Simulation summary

Crystal & Symmetry & Functional & Mean interatomic distance between lanthanum and its 6 nearest neighbouring atoms [Å] \\
\hline
LaYIn2S6 & Pmn21 & DFT-r2SCAN & 2.954 \\